Computed values

SrPbCdO2Br2 (Cm, no. 8), temperature: 300 K / DFT (r2SCAN) / lattice thermal conductivity (a): 1.5 W/(m K) / lattice thermal conductivity (b): 1.7 W/(m K) / lattice thermal conductivity (c): 1.0 W/(m K)
ScRuP (P-62m, no. 189) / DFT (r2SCAN) / mean phonon frequency (Sc): 232 cm-1 / mean phonon frequency (Ru): 164 cm-1 / mean phonon frequency (P): 313 cm-1
MgBeSe2 (I-42d, no. 122), hole-type charge carriers / r²SCAN + spin-orbit coupling / Seebeck coefficient at 300 K (doping 1e+18 per cm³): 529 μV/K / Seebeck coefficient at 300 K (doping 1e+19 per cm³): 337 μV/K / Seebeck coefficient at 300 K (doping 1e+20 per cm³): 170 μV/K / Seebeck coefficient at 300 K (doping 1e+21 per cm³): 59 μV/K
nordenskiöldine (CaSn(BO3)2), Ca 2p3/2 core level / hybrid DFT (HSE06) / binding energy from the valence band top: 342.89 eV
CaIr2P2 (P3221) / DFT (r2SCAN) / largest longitudinal e: 1.13 C/m² / largest longitudinal d: 14.8 pC/N / largest shear d: 30.7 pC/N / size of hydrostatic d: 0.0 pC/N / largest longitudinal g: 37.8 mV m/N / largest thickness coupling k2: 1.8 %
β-Li3BN2 / DFT (r2SCAN) / rms displacement at 298 K (Li, a): 0.118 Å / rms displacement at 298 K (Li, b): 0.126 Å / rms displacement at 298 K (Li, c): 0.116 Å / rms displacement at 298 K (B, a): 0.081 Å / rms displacement at 298 K (B, b): 0.090 Å / rms displacement at 298 K (B, c): 0.088 Å
wurtzite BP (P63mc, no. 186), electrons as charge carriers / PBEsol on HSE06 bands / density of states mass of all valleys at 300 K: 0.54 m_e / effective density of states at 300 K: 1.0 ×10¹⁹ per cm³ / modelled Seebeck coefficient at 1e18 per cm3 at 300 K: -360 μV/K / modelled highest power factor at 300 K: 140 μW/(cm K²) / electronic permittivity: 8.30 / static permittivity: 8.4
BaTb2S4 (Pnma, no. 62) / r²SCAN+rVV10 / rms displacement along one axis at 0 K (Ba): 0.038 Å / rms displacement along one axis at 0 K (Tb): 0.035 Å / rms displacement along one axis at 0 K (S): 0.052 Å
Ag2SiO3 (P212121, no. 19) / DFT (r2SCAN) / static permittivity: 8.9
SrCaSe2 (R-3m), at 600 K / r²SCAN+rVV10 / frequency below which heat is carried in 100 nm grains (50%): 81 cm-1 / frequency below which heat is carried in 100 nm grains (90%): 133 cm-1
SrCr2(P2O7)2 (P-1) / r²SCAN+U (remark: without LO-TO splitting) / top optical phonon: 1242 cm-1
LuZnPO (R-3m, no. 166), temperature: 600 K / DFT (r2SCAN) / lattice thermal conductivity within one 100 nm grain (a): 2.7 W/(m K) / lattice thermal conductivity within one 100 nm grain (b): 2.7 W/(m K) / lattice thermal conductivity within one 100 nm grain (c): 1.4 W/(m K)
Ta3SBr7 (Cm, no. 8), temperature: 600 K / r²SCAN+rVV10 / lattice thermal conductivity: 2.1 W/(m K) / isotopically pure lattice thermal conductivity: 2.1 W/(m K) / lattice thermal conductivity in 100 nm grains: 1.5 W/(m K) / lattice thermal diffusivity: 1.3 mm²/s / isochoric heat capacity: 1.63 MJ/(m³ K) / heat capacity weighted anharmonic linewidth percent of frequency: 1.9
Sr2YFeO5 (Cmc21, no. 36), temperature: 600 K / r²SCAN+U / lattice thermal conductivity within one 100 nm grain (a): 2.6 W/(m K) / lattice thermal conductivity within one 100 nm grain (b): 1.6 W/(m K) / lattice thermal conductivity within one 100 nm grain (c): 1.2 W/(m K)
ordered Cs0.5Li0.5Br (P4/nmm, no. 129) / r²SCAN and r²SCAN+rVV10 / highest polar longitudinal frequency: 374 cm-1
Mg2ZnBN3 (P63/mmc, no. 194) / DFT (r2SCAN) / highest phonon frequency: 1868 cm-1 / mean phonon frequency: 465 cm-1 / Debye temperature of the mean phonon frequency: 891 K / widest phonon gap: 634 cm-1 / zero point energy: 86.4 meV/atom / isochoric specific heat at 298 K: 0.728 J/(g K)